Simulation summary

HSE06 hybrid DFT gives Li$_{2}$AgBrCl$_{2}$ (Cmc2$_{1}$) a calculated band gap of 4.4 eV.
r2SCAN+rVV10 gives CsAu$_{2}$As (Cmcm) a formation energy from the elements of -0.4 eV/atom.